Calculated properties

compound, case, functional, remark, 1-sigma scatter of the Zn 2p core-electron binding energy shift (ΔCEBE) across 17 sites where the atom concerned is zinc [eV]
amorphous indium gallium zinc oxide with an atomic ratio of In:Ga:Zn = 1:1:4, nearest metal to an H on metal at interstitial H (charge -1), LAK ΔSCF on r2SCAN geometries, not checked against measurements; a learned potential made the glass; some sites include a lasting rearrangement of the glass; most sites probably have a lower form, 0.20